OSG (SiCOH) with one methyl group per three Si atoms (modeled as Si30C10O55H30), one HF molecule
functional: rev-vdW-DF2 on r2SCAN+rVV10 geometries
remark: not checked against measurements; the glass is a bond-switching model; in some cells a lower path may be missing, or the gas only turns or shifts at the saddle
gas permeation barrier, taken as the maximum insertion energy along the easiest path through the glass with respect to the free gas (median of 5 supercells): -0.12 eV
median percolation barrier for diffusion through 5 glass cells, each measured from its deepest site: 0.41 eV

amorphous SiBCN network in which 8% of the atoms are hydrogen (simulation cell Si28B24N54C8H10), one H2O molecule, one amorphous cell, at the diffusion path's bottleneck, nearest atom 1.7 Å from its center in the gas-free matrix, minimum penetrant–matrix distance O–B 1.63 Å
functional: r2SCAN+rVV10
remark: not checked against measurements; the glass is a bond-switching model; for the intact gas, which may also react with the glass; the gas only turns or shifts at the saddle
ETS − E_gas for permeation (TS: highest point of the easiest path through the glass, gas: free-gas reference state): 0.18 eV
percolation barrier for diffusion through the glass, measured from the deepest site: 1.44 eV
permeation-barrier zero-point correction ΔE_ZPE: 0.13 eV

H-free a-SiO_xC_y with 9 at.% C (cell composition Si42C10O64), one CO molecule, at the migration bottleneck of one glass model, inside a ring with 7 Si and 7 O members, centred 2.31 Å from the nearest atom before gas insertion, tightest contact 2.52 Å from guest C to host O
functional: r2SCAN+rVV10
remark: not checked against measurements; the glass is a bond-switching model; for the intact gas, which may also react with the glass
ETS − E_gas for permeation (TS: highest point of the easiest path through the glass, gas: free-gas reference state): 0.65 eV
percolation barrier for diffusion through the glass, measured from the deepest site: 1.00 eV
permeation-barrier zero-point correction ΔE_ZPE: 0.06 eV

low-density amorphous SiO2, one Kr atom, at the migration bottleneck of one glass model, inside a ring with 8 Si and 8 O members, centred 2.36 Å from the nearest atom before gas insertion, tightest contact 2.78 Å from guest Kr to host O
functional: PBE0-D3(BJ) on r2SCAN+rVV10 geometries
remark: not checked against measurements; the glass is a bond-switching model
ETS − E_gas for permeation (TS: highest point of the easiest path through the glass, gas: free-gas reference state): 1.05 eV
percolation barrier for diffusion through the glass, measured from the deepest site: 1.33 eV

organosilicate glass (SiCOH) in porous form (methyl:Si = 2:3, cell formula Si27C18O45H54), one NH3 molecule, bottleneck of one cell, d(center–nearest atom) = 1.75 Å in the unperturbed host, guest–host d_min = 2.25 Å for H···H
functional: PBE0-D3(BJ) on r2SCAN+rVV10 geometries
remark: not checked against measurements; the glass is a bond-switching model; one of the path's saddles is unconfirmed, so the barrier may be too low
ETS − E_gas for permeation (TS: highest point of the easiest path through the glass, gas: free-gas reference state): -0.16 eV
percolation barrier for diffusion through the glass, measured from the deepest site: 0.17 eV

glassy phosphosilicate network of composition Si32P4O74 with 0.125 P atoms per Si, one Kr atom, diffusion bottleneck of a single cell, in an Si9P1O10 ring, centered 2.29 Å from the closest atom of the guest-free glass, closest contact d(Kr–O) = 2.78 Å
functional: r2SCAN+rVV10
remark: not checked against measurements; the glass is a bond-switching model
ETS − E_gas for permeation (TS: highest point of the easiest path through the glass, gas: free-gas reference state): 1.52 eV
percolation barrier for diffusion through the glass, measured from the deepest site: 1.52 eV
permeation-barrier zero-point correction ΔE_ZPE: 0.02 eV

amorphous ZrO2, one H2 molecule, at one cell's bottleneck, in a ring of 4 Zr and 4 O atoms, centred 1.55 Å from the nearest atom of the undisturbed glass, closest contact H to O 1.33 Å
functional: PBE0-D3(BJ) on r2SCAN+rVV10 geometries
remark: not checked against measurements; a learned potential made the glass; for the intact gas, which may also react with the glass
ETS − E_gas for permeation (TS: highest point of the easiest path through the glass, gas: free-gas reference state): 1.58 eV
percolation barrier for diffusion through the glass, measured from the deepest site: 1.60 eV

B/P co-doped amorphous silica (3 B and 2 P per 14 Si, Si28B6P4O75 supercell), one triplet O2 molecule, at one cell's bottleneck, in a ring of 9 Si, 2 B and 11 O atoms, centred 2.05 Å from the nearest atom of the undisturbed glass, closest contact O to B 2.48 Å
functional: PBE0-D3(BJ) on r2SCAN+rVV10 geometries
remark: not checked against measurements; the glass is a bond-switching model; the search can miss sites where the gas takes an electron or reacts
ETS − E_gas for permeation (TS: highest point of the easiest path through the glass, gas: free-gas reference state): 0.88 eV
percolation barrier for diffusion through the glass, measured from the deepest site: 1.04 eV